First-principles data

* aluminum indium nitride (AlIn2N3) in No. 164: PBE incompressibility 184 GPa
* strontium titanium oxide (Sr3TiO5) in No. 140: MACE-MPA-0 (machine-learned potential) incompressibility 72 GPa